[r2SCAN meta-GGA] antifluorite potassium oxide, (110) face, 6.7 Å slab: average nearest-neighbor distance ⟨dNN⟩ = 2.676 Å, slab thickness between the outermost nuclei = 4.553 Å, minimum interatomic distance = 2.630 Å
[DFT (PBE)] ordered Ca0.25Sr0.75, (111) surface slab, about 14 Å thick, with yttrium in place of the outermost calcium: average nearest-neighbor distance ⟨dNN⟩ = 3.961 Å, thickness d from the bottommost to the topmost atom = 10.12 Å, distance from a substituent to the closest unsubstituted atom of the slab = 3.830 Å
[DFT (PBEsol)] orthorhombic HfPtSi in Pnma, (001) face, 7.5 Å slab: average nearest-neighbor distance ⟨dNN⟩ = 2.541 Å, slab thickness between the outermost nuclei = 6.085 Å, minimum interatomic distance = 2.430 Å
[DFT (PBE)] CuNiTe2, (10-10) surface slab, about 7 Å thick, with sulfur in place of the outermost tellurium: average nearest-neighbor distance ⟨dNN⟩ = 2.508 Å, thickness d from the bottommost to the topmost atom = 4.866 Å, distance from a substituent to the closest unsubstituted atom of the slab = 2.509 Å